1. Rb$_{2}$SnAs$_{2}$ (Ibam): r2SCAN+rVV10 dE_g/dP 140 meV/GPa, calculated band gap volume deformation potential -2.96 eV, calculated volume deformation potential of the minimum direct band gap -3.67 eV, modulus of hydrostatic compression 21.2 GPa
2. Rh$_{4}$AgZnGa$_{2}$ (P4/mmm): r²SCAN V$_{zz}$(Rh) -1.74 ×10²¹ V/m², asymmetry parameter η of the Rh EFG tensor 0.64, V$_{zz}$(Zn) -0.06 ×10²¹ V/m², asymmetry parameter η of the Zn EFG tensor 0.00, magnitude of the Zn quadrupole coupling constant 0.163 MHz, highest-frequency Zn NQR line 0.049 MHz
3. C15H16N4O2 (Cc): r2SCAN+rVV10 2p orbital population per N atom (occupied states) 3.6, normalized first moment of the occupied N 2p projected density of states about the VBM -3.96 eV
4. HfNb$_{3}$Co$_{8}$ (R3m): r²SCAN average partial charge on hafnium by Bader partitioning 1.49 e, average partial charge on niobium by Bader partitioning 0.88 e, average partial charge on cobalt by Bader partitioning -0.52 e
5. La4Rh3Pt (Pmm2): r²SCAN ρ × λ (worst axis) 23.3 ×10⁻¹⁶ Ω m²
6. Cu2InGaO4 (P-3m1): r²SCAN n-type DOS effective mass 0.49 m0, effective conduction band density of states (300 K) 8.5e+18 cm⁻³, spacing of the two lowest CBs 0.93 eV, effective mass (holes) 3.1 m0, m$_{dh}$* 14 m0, valence band effective density of states N$_{v}$ at 300 K 1.3e+21 cm⁻³
7. Hf2WNi (P4/mmm): r²SCAN reflectivity for light of wavelength 450 nm 46 %, reflectivity for light of wavelength 550 nm 55 %, reflectivity for light of wavelength 633 nm 57 %, reflectivity for light of wavelength 650 nm 57 %
8. Fe$_{2}$OF$_{3}$ (Pmn2$_{1}$): r2SCAN+U formation energy per atom -2.29 eV/atom
9. Rb$_{2}$KPuF$_{6}$ (C2/m): r²SCAN formation energy per atom -3.41 eV/atom
10. FeZn$_{3}$ (Pm-3m): r2SCAN with spin–orbit coupling local orbital moment on Fe for spin quantisation along the a axis 0.049 Bohr magnetons
11. Co$_{3}$(P$_{2}$O$_{7}$)$_{2}$ (P-1): r2SCAN+U shifted to the HSE06 gap long-wavelength limit of the optical refractive index n$_{∞}$ 1.88, high-frequency dielectric constant 3.52, real refractive index (589 nm) 2.07, double refraction at long wavelengths 0.347, birefringence at a wavelength of 589 nm 1.042, direct absorption onset at α = 1 μm⁻¹ 1.86 eV
12. La$_{2}$CoSn$_{4}$ (Amm2): r²SCAN formation energy per atom -0.62 eV/atom